Computed values

Within GGA-PBEsol, ZrHfFe₂Mn₂Si₄ (C222, no. 21) is found to have a minimum optical phonon frequency ω_min at the Γ point (imaginary modes negative) of 99.96 cm^-1.
CuPd₂Pt (P4/mmm, no. 123) was studied in GGA-PBEsol, where its minimum optical phonon frequency ω_min at the Γ point (imaginary modes negative) equals 135.8 cm^-1, its phonon resistivity ρph perpendicular to c at T = 300 K equals 6.251 micro-ohm cm, its 300 K lattice-scattering resistivity along c equals 5.517 micro-ohm cm, its electron-phonon coupling constant λ equals 0.297 and its mean free path le of conduction electrons at 300 K equals 14.26 nm.
Within PET-OMat-S (machine-learned potential), K2CaCdSb2 (P-4m2) is found to have an E_f of -0.64 eV per atom.
Within LDA, HgPtNbLi (F-43m, no. 216) is found to have a bulk modulus B0 of 175 GPa.
Within OFR2, Pt₈B₃C (P422, no. 89) (constrained to the Fe₈B₃C lattice) is found to have a mean density of states in a window of roughly ±0.4 eV centred on EF of 0.352 states/eV per atom.
Within AM05, PtNiPd₈ (Cmmm, no. 65) (remark: doubtful) is found to have a net spin moment of 0.27 μB per atom.
Within r2SCAN+SOC, Pt₂NiAl (P4/mmm, no. 123) is found to have a mean density of states in a window of roughly ±0.4 eV centred on EF of 0.550 states/eV per atom, a largest on-site spin moment of 0.625 μB and a maximum absolute site-resolved orbital moment m_orb of 0.021 μB.
AgCuAl2O4 (P-6m2) (+1% biaxial strain in the (0001) plane) was studied in GGA-PBEsol, where its calculated minimum direct band gap equals 1.991 eV.
Within LAK, Na₂KSbO₄ (I-42m, no. 121) is found to have a calculated Eg of 3.36 eV.
Within r²SCAN, Al₈Si (I4/mmm, no. 139) is found to have a mean density of states in a window of roughly ±0.2 eV centred on EF of 0.383 states/eV per atom.
ZnCd₃Se₂Te₂ (Amm2, no. 38) was studied in r2SCAN+rVV10, where its hole effective mass mh* harmonically averaged over directions equals 0.214 m₀.
Within PET-OMAD-S (machine-learned potential), MgNb2B6 (P6/mmm) (remark: without LO-TO splitting) is found to have a highest-frequency Γ mode without LO–TO splitting of 823 cm^-1.
CuNiLaSi (P-6m2, no. 187) was studied in GGA-PBEsol (remark: without LO-TO splitting), where its highest-frequency Γ mode without LO–TO splitting equals 354 cm^-1.
Within LDA, PdRh₂Co (I-4m2, no. 119) is found to have a mean density of states in a window of roughly ±0.2 eV centred on EF of 1.776 states/eV per atom, a Fermi-surface average of vF of 2.428 10⁵ m/s, a spin polarization P close to the Fermi level of -11.66 % and a largest on-site spin moment of 1.811 μB.
Within LDA, Al₃Ga₂P₂As₃ (R3m, no. 160) is found to have a calculated Eg of 1.16 eV.
Zn₂Ge₂P₃Sb (C2, no. 5) (uniaxial [010] strain of -3.6%, laterally clamped) was studied in GGA-PBEsol (remark: without LO-TO splitting), where its highest-frequency Γ mode without LO–TO splitting equals 383 cm^-1.
GaInP₂O₈ (C2, no. 5) was studied in r²SCAN, where its E_f equals -2.22 eV per atom.
Within r²SCAN, Bi₂GaInO₈ (P-1, no. 2) is found to have a calculated density of 7.989 g cm⁻³, a mean nearest-neighbor separation of 2.044 angstrom, a cell parameter a of 4.862 angstrom, a length of lattice vector b of 5.775 angstrom, a cell length c of 5.866 angstrom and a ⟨dNN⟩ (Bi site, 6-fold coordination) of 2.102 angstrom.
Within r²SCAN, Ga3PSb2 (I-4m2) (at 0.5 GPa) is found to have a minimum optical phonon frequency ω_min at the Γ point (imaginary modes negative) of 49.88 cm^-1, a Tr(κL)/3 at 300 K of 20.84 W m-1 K-1, a κL perpendicular to c at 300 K of 22.68 W m-1 K-1 and an isotropic average of the lattice thermal conductivity tensor at 300 K in the absence of isotopic disorder of 21.36 W m-1 K-1.
Within r²SCAN, SnNi₄Ag (F-43m, no. 216) is found to have an E_f of 0.11 eV per atom.
Within mBEEF, Al₃P₂Sb (P3m1, no. 156) (-1.6% uniaxial strain parallel to [11-20]) is found to have a calculated minimum direct band gap of 1.259 eV.
InNb₃ (P6₃/mmc, no. 194) was studied in HSE, where its E_f equals 0.02 eV per atom.
Within GGA-PBEsol, Zr3TaN4 (Pmm2) is found to have a ρ(300 K) of 17.3 micro-ohm cm.
Within PET-MAD-S 1.6 (machine-learned potential), kotulskite (PdTe) (+2.4% (10-10) biaxial strain, out-of-plane dimension fixed) is found to have a strain energy of 14.03 meV atom⁻¹ and an average in-plane stress (σxx + σyy)/2 (tensile > 0) of 4.002 GPa.
Within mBEEF, GeCu2O4 (C2/c) is found to have a calculated Eg of 1.02 eV.
Within GGA-PBEsol, Co2AgAl2 (C2/m) is found to have a net spin moment of 0.50 μB per atom.
GaMg₂AgO₄ (I-42m, no. 121) (shear strain of +2.25% between the [001] and [100] directions) was studied in PET-OMAD-S (machine-learned potential) (remark: without LO-TO splitting), where its highest-frequency Γ mode without LO–TO splitting equals 624 cm^-1.
Within PET-MAD-S 1.6 (machine-learned potential), Cs3KGaI5 (P1) is found to have a polycrystalline transverse sound velocity of 1.088 km s⁻¹ and a θD^el of 96.49 K.
Al₃Ru₄W (Pmmm, no. 47) was studied in GGA-PBEsol, where its bulk modulus B0 equals 243 GPa.
Within r2SCAN+D3(BJ), Mg5S3Se2 (I-4m2) is found to have an electron effective mass of 0.25 m₀.
PbIrHfLi (F-43m, no. 216) was studied in HSE, where its calculated minimum direct band gap equals 1.725 eV.
Within GGA-PBEsol, AlIn₅P₆ (P3m1, no. 156) (remark: doubtful) is found to have a one-third of the trace of the high-frequency dielectric tensor of 10.31 and an isotropically averaged refractive index n(λ → ∞) of 3.211.